Computed values

Calculations on GaY5S4 (Cmcm, No. 63) with PBEsol yield a formation energy per atom of -1.86 eV atom⁻¹.